Computed values

Within G0W0 with spin-orbit coupling, CdGe2I6 (space group P-31m) is found to have a calculated energy band gap of 2.87 eV. Within RPBE, a (0001) slab of ZnCuBa2 (space group P6_3/mmc) (remark: on (0001), next to Ba and Zn) is found to have a final-state energy EFS for H2 dissociation (adjacent fragments, RPBE) of -0.27 eV. MoFeCa2O6 (space group P2_1/c) was studied in HSE06, where its calculated min. direct gap equals 0.86 eV, its calculated density equals 4.76 g/cm3 and its energy relative to competing phases equals 21 meV/atom. Within HSE06, layered NbLiO2 is found to have a calculated min. direct gap of 2.44 eV, a calculated band-gap energy (incl. SOC) of 2.38 eV, a calculated density of 5.81 g/cm3 and an energy relative to competing phases of -118 meV/atom. TaSc3N4 (space group Cmmm) was studied in r2SCAN, where its calculated density equals 7.01 g/cm3, its energy relative to competing phases equals 35 meV/atom, its cohesive energy (E_coh) equals 6.88 eV/atom and its DOS(EF) equals 0.21 per eV per atom. Sn2CuPd6 (space group C2/m) was studied in r2SCAN, where its modulus of rigidity equals 41 GPa and its modulus of elasticity in tension equals 113 GPa. In experiments on VAl3 (I4/mmm), the band gap is 0 eV (metallic, no gap). Within r2SCAN, L12 VAl3 (space group Pm-3m) is found to have a calculated energy band gap of 0.00 eV. A (20-1) slab of Hf5O2 (space group C2/c) was studied in r2SCAN, where its workfunction equals 4.27 eV. The (001) surface of CsGaP (space group Immm) was studied in r2SCAN+rVV10, where its specific surface energy equals 0.30 J/m^2. Within r2SCAN, a (011) slab of Ru7Ba2O18 (space group P-1) is found to have a specific surface energy of 1.00 J/m^2. Within r2SCAN, a (302) slab of Lu2SrO4 (space group Pnma) is found to have a specific surface energy of 1.33 J/m^2. A (001) slab of AlGe (space group P-1) was studied in r2SCAN, where its specific surface energy equals 0.40 J/m^2.